Simulation summary

compound & space group & functional & net spin moment [Bohr magnetons per atom] \\
\hline
tetragonal Mn$_2$NbTi & P4/mmm, no. 123 & r2SCAN & 0.15 \\